[DFT (PBEsol)] ordered Hf₀.₈Zr₀.₂N (space group I4/m, tetragonal), dilute solid solution of tantalum: E_sol(Ta_Zr) = -0.98 eV, enthalpy of solution of Ta substituting for Zr at the solubility limit = 0.43 eV, change in supercell volume on replacing one zirconium atom with tantalum = -2.9 Å³